First-principles data

[DFT (PBEsol)] BiAs (bismuth arsenide) (R3m), (112̄0)-oriented surface, thickness t = 12.6 Å: average nearest-neighbour interatomic distance = 2.783 Å, geometric slab thickness excluding atomic radii = 10.67 Å, shortest interatomic contact = 2.756 Å
[SevenNet-l3i5 (machine-learned potential)] BaZrAl4Ge4 (P2/m) (remark: doubtful: it relaxed to a cell whose proportions differ from the given one's by over 8%): Voigt–Reuss–Hill shear modulus = 18.52 GPa, Hill-averaged Young's modulus = 50.78 GPa, VRH Poisson's ratio = 0.371
[B3LYP] Pb4SnSeTeS3 (Imm2) (remark: doubtful: it includes the strain energy of another functional's geometry): energy of mixing ΔE_mix (reference states: Pb₄SnSeTe₄ and Pb₄SnSeS₄, both in space group Imm2) = 25.80 meV atom⁻¹
[DFT (PBEsol)] titanium vanadium telluride (TiVTe₄), tellurium-site antimony (Sb(Te)) (next to 1 Ti and 2 V) in a sheet, substituted fraction x = 1/24: cell length a = 3.577 Å, length of lattice vector b = 6.188 Å, vertical height h between the lowest and highest atoms = 3.600 Å, mean distance between the dopant and its 3 nearest neighbours = 2.770 Å, per-atom area change ΔA/A0 = -0.751 %
[DFT-LDA] MgCd4ZnSe5S (Pm): electron effective mass m* = 0.09 m_0
[DFT-LDA] awaruite (Ni₃Fe): net magnetic moment μ = 1.17 μB/atom [measured: saturation moment per atom 1.2 μB (Cu3Au type, 0 K, ordered state)]
[DFT (PBE)] ZrTiN2 (P4/mmm): DOS within ~0.4 eV of EF = 0.429 states/eV per atom
[r2SCAN meta-GGA] TiSi (titanium monosilicide) (P6₃/mmc), (101̄0)-oriented surface, thickness t = 11.8 Å: calculated band gap Eg = 0.00 eV [measured: bulk TiSi (Pnma): band gap 0 eV (metallic, no gap)]
[DFT (PBE)] potassium hafnium zirconium fluoride (K₄HfZrF₁₂) (C2) (remark: doubtful: it includes the strain energy of another functional's geometry): energy of mixing ΔE_mix (reference states: K₂HfF₆ and K₂ZrF₆, both in space group C2/c) = 0.019 meV atom⁻¹
[DFT (PBE)] magnesium cadmium tin selenide (MgCdSn₂Se₄) (Cmmm), selenium-site chlorine (ClSe) (next to 1 Cd, 1 Mg and 4 Sn), doped with 6.25% chlorine: DOS within ~0.4 eV of EF = 0.125 states/eV per atom
[DFT (PBEsol)] copper thallium selenide (Cu₂TlSe₂) (I4/mmm), (100)-oriented surface, thickness t = 3.8 Å: average nearest-neighbour interatomic distance = 2.454 Å, geometric slab thickness excluding atomic radii = 2.678 Å, shortest interatomic contact = 2.264 Å
[r2SCAN meta-GGA] MgO, (110) film, about 10 Å thick, with Ni for the outermost Mg: net magnetic moment μ = 0.29 μB/atom